{"formula": "Ag₃Sb", "sg": "Pmmn", "case": "+3% (010) biaxial strain", "xc": "DFT (r2SCAN)", "calculated band-gap energy [eV]": 0.0, "expt.": "unstrained Ag3Sb (phase not stated): band gap 0 eV (metallic, no gap)"}
{"formula": "H2SeO4", "sg": "P212121", "case": "-0.5% uniaxial strain along [010]", "xc": "r²SCAN+D3(BJ)", "E_strain [meV atom⁻¹]": 0.097, "uniaxial stress (tension positive) [GPa]": -0.212}
{"formula": "lanthanum scandate (LaScO₃)", "sg": "P3m1", "xc": "revPBE", "direction-averaged hole mass mh (harmonic mean) [m_0]": 1.892}
{"formula": "Al₂In₃N₅", "sg": "R3m", "xc": "PET-OMat-S (machine-learned potential)", "cell volume per atom [Å3/atom]": 14}
{"formula": "GeIn₂O₇Si", "sg": "Cm", "xc": "DFT (r2SCAN)", "cell volume per atom [Å3/atom]": 12}
{"formula": "AlN₂Sc", "sg": "P4/mmm", "case": "+1.2% (100) biaxial strain", "xc": "DFT (PBEsol)", "cell volume per atom [Å3/atom]": 10}
{"formula": "BiIn₃Pd₈", "sg": "P-6m2", "case": "lattice parameters set to Ni₈In₃Bi values", "xc": "DFT (PBE)", "density of states N(E) averaged over approximately EF ± 0.4 eV [states/eV per atom]": 0.358}
{"formula": "β-cobalt", "case": "NSP calculation", "xc": "DFT (PBEsol)", "density of states N(E) averaged over approximately EF ± 0.4 eV [states/eV per atom]": 2.125}
{"formula": "Ag₃Pd₃Sn₂", "sg": "Pmm2", "case": "+4.5% [010]/[100] shear strain", "xc": "DFT (PBE)", "density of states N(E) averaged over approximately EF ± 0.2 eV [states/eV per atom]": 0.403, "E_strain [meV atom⁻¹]": 2.699, "shearing stress [GPa]": 1.135}
{"formula": "Cd₂IP", "sg": "R3m", "case": "ε = +3% along [1-100], all other strain components zero", "xc": "DFT (PBEsol)", "mean nearest-neighbor separation [Å]": 2.598, "minimum distance from P to its nearest neighbors [Å]": 2.440, "maximum distance from P to its first-shell neighbors [Å]": 2.552}
{"formula": "GeIr₃PdSi₃", "sg": "Pm", "xc": "SevenNet-l3i5 (machine-learned potential)", "isotropic shear modulus μ (Hill approximation) [GPa]": 42.87, "Hill Young's modulus EH [GPa]": 118.3}
{"formula": "covellite CuS", "sg": "P63/mmc", "xc": "r²SCAN+D3(BJ)", "cell length a [Å]": 3.749, "c lattice constant [Å]": 16.20, "ρ_calc [g/cm³]": 4.830, "mean nearest-neighbor separation [Å]": 2.174, "shortest interatomic distance involving Cu [Å]": 2.164, "expt.": "a = 3.8, c = 16.36 Å (covellite), density 4.6 g/cm³ (288 to 298 K)"}
{"formula": "Zr4O7Te", "sg": "Pmm2", "case": "+1.2% uniaxial strain along [010]", "xc": "PET-OMAD-S (machine-learned potential)", "cell volume per atom [Å3/atom]": 14}
{"formula": "CoFeNi", "sg": "P3m1", "case": "ε_[0001] = -2%, uniaxial", "xc": "MEAM (force field)", "E_strain [meV atom⁻¹]": 3.774, "uniaxial stress (tension positive) [GPa]": -5.343}
{"formula": "CHf₂N₂Ti", "sg": "P3m1", "xc": "SevenNet-l3i5 (machine-learned potential)", "isotropic shear modulus μ (Hill approximation) [GPa]": 131.8, "Hill Young's modulus EH [GPa]": 332.6, "stiffness matrix element C11 [GPa]": 414.2, "stiffness matrix element C12 [GPa]": 164.9, "stiffness matrix element C13 [GPa]": 142.7, "stiffness matrix element C33 [GPa]": 369.4}
{"formula": "wurtzite SiGe", "sg": "P63mc", "case": "-2.4% biaxial strain in the (0001) plane, other dimensions held", "xc": "DFT (PBE)", "E_strain [meV atom⁻¹]": 16.40, "half-trace of the in-plane stress tensor (compression negative) [GPa]": -5.240}